Simulation summary

When ordered Ba0.25Sr0.75O2 (space group Pmm2) is calculated with DFT (r2SCAN), the direction-averaged hole mass m_h (harmonic mean) is 2.285 mₑ and the median photon energy of the optical transitions is 9.926 eV.
We ran DFT (r2SCAN) on a substitutional Ta impurity at the W site (site 1 of 2) in ordered W0.8Mo0.2C (space group P-6m2) (1 in 16) and found that its substitution energy E_sub is -0.21 eV.
When the (100) surface of Rh3Cu (space group I4/mmm) (7.5 Å film) is calculated with optB88-vdW, the E_vac − E_F is 5.33 eV.
We ran DFT-PBEsol on a neutral Cl antisite on the N site in C2 Cl1 N2 Ni1 Rb1 (space group I4/mmm) (28-atom cell, from the pure elements) (remark: doubtful) and found that its energy of formation is 4.74 eV.
When the Cu1 Li5 O4 (100) surface (space group C2/m) (8.9 Å film) is calculated with TPSS (remark: doubtful: it includes the strain energy of another functional's geometry), the surface formation energy is 1.48 J/m².
We ran WC on a neutral N interstitial in Pd1 Zn3 (space group C2/m) (32-atom cell) and found that its density of states within about 0.4 eV of the Fermi energy is 0.265 states/eV per atom.
We ran DFT-PBEsol on the (100) surface of Cd3Zn2S2Te3 (space group Imm2) (8.6 Å film) and found that its electron affinity is 3.99 eV.
We ran hybrid DFT (HSE06) on Hg7 Se2 Te5 (space group Cm) and found that its theoretical energy gap between occupied and unoccupied states is 0.060 eV.
When a thin film exposing the (110) face of Al2 Ir2 Ni1 Ru3 (about 8 Å thick (on the ordered crystal's own axes), with Ga for the outermost Al) is calculated with DFT-PBEsol, the average distance from each atom to its closest neighbor is 2.512 Å, the separation of the outermost nuclei along the surface normal is 6.275 Å and the separation between a replacement atom and the closest atom in the rest of the thin film is 2.482 Å.
We ran evGW0@r2SCAN on a substitutional vanadium impurity at the Zr site in N2 O1 Zr2 (space group Immm) (under +3% of biaxial strain in the (100) plane (on the ordered crystal's own axes), 25% V) (remark: doubtful) and found that its theoretical largest energy gap near the Fermi level is 1.509 eV.
When Mn1 Pd4 (space group I4/m) is calculated with PET-OMat-S (machine-learned potential) (remark: not the ground state), the atomic volume is 15.2 Å³/atom.
When a neutral Pd antisite on the Ni site in Ni2 Pd9 Te1 (space group P4/mmm) (24-atom cell) is calculated with DFT (r2SCAN) (remark: doubtful: the run may have ended in a false, metastable or unconverged electronic or spin state), the density of states within about 0.4 eV of the Fermi energy is 1.046 states/eV per atom, the spin polarization around the Fermi energy is -35.69 %, the net μ_spin per cell is 6.708 Bohr magnetons and the maximum spin magnetic moment on a single atom is 1.088 Bohr magnetons.
When a substitutional Tl impurity at the In site (next to 4 P) in Ag1 In3 P2 Se2 (space group P-4m2) (1 in 12) is calculated with r2SCANh, the theoretical largest energy gap near the Fermi level is 0.894 eV and the theoretical energy gap between occupied and unoccupied states is 0.894 eV.
When CoPd3Se6 (space group R-3) is calculated with hybrid DFT (HSE06), the compression modulus is 62 GPa.
We ran DFT (r2SCAN) on a substitutional In impurity at the Mg site in Ag6 Bi1 Mg1 (space group P-6m2) (1 in 6) and found that its density of states within about 0.4 eV of the Fermi energy is 0.310 states/eV per atom.
When orthorhombic Mo2C is calculated with MS2, the density of states within about 0.4 eV of the Fermi energy is 0.569 states/eV per atom.
We ran DFT (r2SCAN) on the Ag7 Cu3 (110) surface (space group P4/mmm) (6.0 Å film) and found that its average distance from each atom to its closest neighbor is 2.686 Å, its z_max − z_min of the slab's atomic positions is 4.175 Å and its smallest interatomic separation is 2.389 Å.
When the Fe1 Ga1 Zr4 (110) surface (space group P4/mcc) (4.6 Å film) is calculated with DFT (r2SCAN), the density of states within about 0.2 eV of the Fermi energy is 1.177 states/eV per atom.
We ran hybrid DFT (HSE06) on the Pd4 Te1 (110) surface (space group P-421c) (11.4 Å film) and found that its theoretical bandgap energy is 0.00 eV.
We ran MACE-MPA-0 (machine-learned potential) on F1 Nb1 O4 Zr1 (space group C2/m) and found that its maximum zone-centre vibrational frequency of the computational cell is 918.8 cm⁻¹.
When CdMg4ZnO6 (space group Cm) is calculated with MACE-MPA-0+D3(BJ) (machine-learned potential), the VRH shear modulus G is 37.65 GPa, the Hill Young's modulus E_H is 102.3 GPa, the maximum zone-centre vibrational frequency of the computational cell is 593.7 cm⁻¹, the excess enthalpy over a mechanical mixture of Cm CdZn5O6 and Cm CdMg5O6 is -3.827 meV per atom, the Hill-averaged Poisson ratio is 0.359 and the aggregate compressional wave velocity V_P is 6.468 km s⁻¹.
When the Mg1 Si1 Te4 Tl2 (100) surface (space group I-42m) (4.2 Å film) is calculated with DFT (LDA) (remark: doubtful: it includes the strain energy of another functional's geometry), the surface formation energy is 0.31 J/m².
We ran PET-OMat-S (machine-learned potential) on O3 V1 Zn1 (space group P-1) and found that its lowest ω_opt(Γ) (< 0 if imaginary) is 49.55 cm⁻¹.
We ran MACE-MPA-0 (machine-learned potential) on a neutral Si-on-Ge antisite in Ti3TaGe2Si6 (space group C222) (24-atom cell, from the pure elements) and found that its energy of formation is -0.36 eV.
We ran DFT-PBEsol on Ca1 Sb2 Zn2 (space group Amm2) and found that its cell parameter a is 4.335 Å, its cell parameter along the b axis is 4.282 Å, its unit-cell edge length c is 13.37 Å, its crystal density is 5.544 g/cc, its average distance from each atom to its closest neighbor is 2.791 Å and its smallest interatomic separation is 2.653 Å.
When Al3 Cu2 (space group P-3m1) is calculated with hybrid DFT (HSE06), the density of states within about 0.4 eV of the Fermi energy is 0.211 states/eV per atom.
When a substitutional S impurity at the O site (4-fold site) in La3 Ni2 O6 (space group I4/mmm) (1 in 18) is calculated with DFT (r2SCAN) (remark: doubtful: the cells may be in different spin or electronic states, so their differences needn't come from the stated change), the substitution energy E_sub is 3.87 eV.
We ran AM05 on a neutral missing Ge atom in Ge1 La2 Mo1 O8 (space group I-4) (48-atom cell, from the pure elements) (remark: doubtful: it includes the strain energy of another functional's geometry) and found that its energy of formation is 11.31 eV.
When Hf2 Nb1 Te2 (space group I4/mmm) is calculated with r2SCAN+D3(BJ), the density of states within about 0.4 eV of the Fermi energy is 0.472 states/eV per atom.
We ran rMS-RPBEl on a neutral Al antisite on the Sc site (next to 8 Al) in Ag1 Al3 Sc4 (space group Pmmm) (32-atom cell, from the pure elements) (remark: doubtful: it includes the strain energy of another functional's geometry) and found that its energy of formation is 0.77 eV.
We ran HSEsol on a two-dimensional crystal of Pt2 Se6 Sn1 (space group P-31m) (1 layer) and found that its effective mass of electrons is 0.47 mₑ.
We ran r2SCAN+rVV10 on the Rh2 Si1 (100) surface (space group Pnma) (10.7 Å film) and found that its E_vac − E_F is 4.49 eV.